Simulation summary

Formula	Symmetry	System	Theory	Remark	Result
FeGeS2	No. 81	-	r2SCAN+rVV10	-	theoretical density 3.90 g/cc; energy relative to competing phases 56 meV/atom; E_coh per atom 4.16 eV per atom; total DOS at the Fermi energy 0.14 per eV per atom
Al2AsAu5Sr	No. 160	-	GGA-PBEsol	-	formation energy from the elements -0.5 eV per atom
CsF3V	No. 194	temperature: 300	r²SCAN	without scattering by spins	highest principal lattice thermal conductivity (LTC) at room temperature from an r2SCAN phonon BTE calculation 5.07 W/m·K; isotopically pure average lattice thermal conductivity at room temperature (r2SCAN, BTE) 2.18 W/m·K; aa component of the lattice thermal conductivity tensor at room temperature (BTE with r2SCAN force constants) 0.73 W/m·K; lattice thermal conductivity along the b axis at room temperature (BTE, r2SCAN) 0.73 W/m·K; κ_L,c(300 K) from DFT (r2SCAN) + phonon BTE 5.07 W/m·K
ordered NaHg0.5Zn0.5Br2(1 1 0) surface	No. 121	-	r²SCAN	-	E_surf 0.1 J/m2
C2Er2Lu	No. 156	-	r²SCAN	4f moments left out; the magnetic order is undecided	maximum on-site magnetic moment 0.04 μ_B; μ_0M_s 0.05 T; magnitude of the spin polarisation P at the Fermi energy 5 %
Nd2PbPd	No. 62	-	r²SCAN	-	V/N 28 Å³/atom
Li22Cu4O13	I4/m	-	HSE	-	computed band gap 3.9 eV
N4Sc2Sn3	No. 166	-	r2SCAN+rVV10	-	computed band gap 0.0 eV